Task: estimate the r2SCAN result for Na$_2$CrF$_8$ [C2/m].
Answer: magnetic moment at the Cr site 0.85 μ_B

Task: estimate the r2SCAN result for VNi2Pt [I4/mmm].
Answer: η$_Q$(Ni) 0.08

Task: estimate the r²SCAN + SOC result for CoPd$_4$Pt [C2/m].
Answer: μ$_{orb}$ of Pt (spins ∥ b) 0.140 μ_B, m$_{orb}$(Co) for M ∥ [0.13 0 1] 0.083 μ_B and m$_{orb}$(Pt) for M ∥ [0.13 0 1] 0.168 μ_B

Task: estimate the r2SCAN result for Rh3Ir [Cmmm].
Answer: iridium electric field gradient (V$_{zz}$) -2.21 ×10²¹ V/m², η$_Q$(Ir) 0.40, magnitude of e²qQ/h at the Ir site 43.6 MHz and highest NQR transition frequency for Ir 22.4 MHz

Q: What does HSE06 + SOC give for Sr5Sn3 [I4/mcm]?
A: The thermoelectric power of the undoped crystal at room temperature with density-of-states scattering is -31 μV/K.

Task: estimate the r²SCAN+U shifted to the HSE06 gap result for NbMo$_2$O$_6$ [P4$_2$nm].
Answer: α$_{dir}$(589 nm) 7.7 per μm

Task: estimate the r²SCAN + SOC result for TiAu$_2$ [I4/mmm].
Answer: magnetic anisotropy energy density 0.93 MJ/m³ and E$_{MAE}$ 0.29 meV per magnetic atom

Task: estimate the r²SCAN+rVV10 result for SrYAuTe$_3$ [Pnma].
Answer: gold electric field gradient (V$_{zz}$) -7.24 ×10²¹ V/m², η$_Q$(Au) 0.25, magnitude of e²qQ/h at the Au site 95.8 MHz and highest NQR transition frequency for Au 48.4 MHz

Task: estimate the HSE06 result for Ag$_2$CuMnCl$_6$ [R3].
Answer: calculated energy band gap 0.3 eV

Q: What does r2SCAN give for Sr2ZnRhO6 [P21/c] (at 300 K)?
A: The phonon thermal conductivity is 2.3 W m⁻¹ K⁻¹, the lattice thermal conductivity κ$_l$ in the absence of isotopic disorder is 2.4 W m⁻¹ K⁻¹, the phonon thermal conductivity for a grain size of 100 nm is 2.0 W m⁻¹ K⁻¹, the lattice contribution to the thermal diffusivity is 0.84 mm²/s, the heat-capacity-weighted anharmonic phonon linewidth as a percentage of frequency is 4.2 and the cubic anharmonicity of the forces at classical thermal amplitudes as a percentage of the harmonic term is 18.

Task: estimate the r2SCAN result for Ta$_2$NbIr [Ama2].
Answer: iridium electric field gradient (V$_{zz}$) -2.02 ×10²¹ V/m² and η$_Q$(Ir) 0.63

Q: What does r2SCAN give for Sr$_2$MgAu$_2$ [Immm]?
A: The gold electric field gradient (V$_{zz}$) is 16.6 ×10²¹ V/m², the η$_Q$(Au) is 0.31, the magnitude of e²qQ/h at the Au site is 219 MHz and the highest NQR transition frequency for Au is 112 MHz.

Task: estimate the r2SCAN result for Ag$_2$Au$_2$Zn [C2/c].
Answer: gold electric field gradient (V$_{zz}$) -4.87 ×10²¹ V/m², η$_Q$(Au) 0.88, magnitude of e²qQ/h at the Au site 64.4 MHz and highest NQR transition frequency for Au 36.1 MHz

Q: What does r2SCAN give for Ca$_3$Sc$_2$Ge$_3$O$_{12}$ [Ia$\bar{3}$d] (calculated at 600 K)?
A: The ω at 50% κ$_{ph}$ accumulation is 54 cm^-1 and the ω at 90% κ$_{ph}$ accumulation is 185 cm^-1.

Q: What does r2SCAN give for HfIr$_2$Pd [P4/mmm]?
A: The hafnium electric field gradient (V$_{zz}$) is -6.81 ×10²¹ V/m², the magnitude of e²qQ/h at the Hf site is 555 MHz, the highest NQR transition frequency for Hf is 119 MHz, the iridium electric field gradient (V$_{zz}$) is 8.19 ×10²¹ V/m² and the η$_Q$(Ir) is 0.39.

Task: estimate the r²SCAN+U result for PrCu3Fe4O12 [Im-3] (at 300 K).
Answer: phonon thermal conductivity 12 W m⁻¹ K⁻¹, phonon thermal conductivity for a grain size of 100 nm 6.1 W m⁻¹ K⁻¹ and lattice contribution to the thermal diffusivity 3.8 mm²/s

Task: estimate the r2SCAN result for PtCrO$_2$ [R$\bar{3}$m].
Answer: asymptotic Curie temperature -233 K

Q: What does r2SCAN give for Sc$_2$Ir$_2$Ga$_3$ [C2/m]?
A: The magnitude of e²qQ/h at the Ir site is 294 MHz and the highest NQR transition frequency for Ir is 162 MHz.

Task: estimate the r2SCAN result for VWRuPt [Pmmm].
Answer: η$_Q$(W) 0.52

Q: What does r2SCAN give for the 193Ir Mössbauer spectrum of MgIrP [P21/c]?
A: The ΔE$_Q$(Ir) is 1.03 mm/s, the iridium electric field gradient (V$_{zz}$) is 5.95 ×10²¹ V/m² and the η$_Q$(Ir) is 0.88.

Task: estimate the r²SCAN + SOC result for CuFe$_2$(AsO$_4$)$_2$(OH)$_2$ [P$\bar{1}$].
Answer: magnetic anisotropy energy density 0.11 MJ/m³ and E$_{MAE}$ 0.042 meV per magnetic atom

Q: What does r²SCAN + SOC give for Ni2IrSe4 [Imma]?
A: The magnetic anisotropy energy density is 0.035 MJ/m³ and the E$_{MAE}$ is 0.014 meV per magnetic atom.

Q: What does r2SCAN give for K$_2$LiCoH$_6$ [P$\bar{3}$m1] (calculated at 300 K)?
A: The 4ph percentage of the scattering rate of heat-carrying modes is 16.

Q: What does r2SCAN give for Sr$_8$Rh$_3$IrO$_{16}$ [I$\bar{4}$]?
A: The iridium electric field gradient (V$_{zz}$) is 18.3 ×10²¹ V/m², the η$_Q$(Ir) is 0.00, the magnitude of e²qQ/h at the Ir site is 360 MHz and the highest NQR transition frequency for Ir is 180 MHz.